Computed values

r2SCAN+rVV10 run on a shorted capacitor of wurtzite Al0.67Sc0.33N (0001) between Ti-ended TiN(111) electrodes, 8 cation planes thick, ordered alloy with zigzag chains of the rarer cation, rock-salt TiN strained to fit the film, abrupt single-domain model, polarized from bottom to top, with one added N atom in the layer of cation plane 6 from the bottom, one per 55 Å², neutral cell (remark: not checked against measurements; the electrode is strained by up to 5.6%) finished: relaxed nearest-neighbor N–Sc distance for the added N = 2.14 angstrom, distance from the added N to the nearest N (after relaxation) = 1.48 Å, relaxed nearest-neighbor N–Al distance for the added N = 1.84 angstrom